Formula  Space group  Theory  Bulk modulus [GPa]  observed
Ti3Ta2Pt4Cu  P4mm  MACE-MPA-0 (machine-learned potential)  196  -
ordered Mg$_{0.2}$Zn$_{0.8}$S  R3m  PET-OMAD-S (machine-learned potential)  71  -
diamond-cubic Ge  -  PBE  59  bulk modulus = 77.2 GPa (diamond, 298 K)
Al$_5$GaN$_3$As$_3$  P3m1  PBEsol  103  -
Zn$_5$HgS$_6$  P3m1  Stillinger-Weber (force field)  78  -
Ta2WAl9  Fmmm  MACE-MPA-0 (machine-learned potential)  161  -
Bi$_2$PbHg  P3m1  PET-MAD-S 1.6 (machine-learned potential)  34  -
MgCo4O5  R3m  rigid-ion Morse (force field)  119  -
Bi$_2$Ru  Pnnm  PET-MAD-S 1.6 (machine-learned potential)  102  -
fcc Rh  -  rSCAN  283  bulk modulus = 275 GPa (fcc)
GaAl5P5N  Cm  PET-OMat-S (machine-learned potential)  87  -
TaC  F$\bar{4}$3m  PBEsol  238  TaC (Fm-3m): bulk modulus = 330 GPa